Task: estimate the optB88-vdW//rev-vdW-DF2 result for the reaction SiH(CH3)3* → SiH(CH3)2* + CH3* on Ru(0001) precovered with 2.5 acac per nm² (1.59 nm² cell, acac: acetylacetonate) (remark: the same calculation in rev-vdW-DF2 missed its lab check on clean surfaces' barriers; the saddle has no imaginary mode on a rigid slab; DFT didn't follow the whole path; an earlier saddle may be higher; the clean surface's cell may differ in width).
Answer: E_TS(covered) − E_TS(clean), both relative to the gas phase -0.26 eV

Task: estimate the optB88-vdW//rev-vdW-DF2 result for the reaction H2O* → OH* + H* on Mo(321) precovered with 9.0 CO per nm² (1.11 nm² cell) (remark: the same calculation in rev-vdW-DF2 missed its lab check on clean surfaces' barriers; the layer has a lower arrangement that the search missed; the layer rearranges into a higher form than its reference, and a lower one may exist; the search may have missed a lower arrangement of the layer).
Answer: E_TS(covered) − E_TS(clean), both relative to the gas phase 0.35 eV